Calculated properties

| crystal | system | theory | remark | result |
|---|---|---|---|---|
| α-cristobalite SiO2(101) with 4.9 single silanols per nm², then modified (added HCl: 0.6 per nm²) | recoil ejection of Cl from the surface, Cl atom 1.59 Å below the topmost atom, with 1 Cl-Si bond to the surface, 6.793 eV recoil along the outward surface normal, 1.63 nm² cell, 0 K, single trajectory | r2SCAN molecular dynamics | - | kinetic energy of the Cl along the normal (at 101.79 fs) 0.90 eV |
| Si(100)-(2×1) with Cl-saturated dimers (1 Cl on each dimer Si) | recoil ejection of Cl from the surface, kick 50° from the outward normal at a random open azimuth to the Cl atom, which has 1 Cl-Si bond to the surface and is outermost, 1.18 nm² cell at 0 K, one trajectory after a recoil of 5.899 eV | r2SCAN molecular dynamics | - | kinetic energy of the Cl along the normal (at 193.04 fs) 0.43 eV |
| hydroxylated monoclinic HfO2(-111), with 2.3 terminal OH and 2.3 bridging OH per nm², then modified (OH replaced by Cl: 3.1 per nm²) | recoil ejection of Cl from the surface, Cl sitting 0.28 Å below the top atom, 2-fold coordinated to substrate Hf, one run after a 6.889 eV kick straight out along the normal, lateral cell area 1.31 nm², 0 K | r2SCAN molecular dynamics | the fragment may still share charge with the slab where its flight was stopped | kinetic energy of the Cl along the normal (at 8.75 fs) 6.18 eV; kinetic energy of the Cl along the normal (at 17.75 fs) 5.04 eV; kinetic energy of the Cl along the normal (at 28.25 fs) 3.98 eV; kinetic energy of the Cl along the normal (at 38.75 fs) 3.25 eV; kinetic energy of the Cl along the normal (at 52.25 fs) 2.62 eV; kinetic energy of the Cl along the normal (at 65.75 fs) 2.21 eV |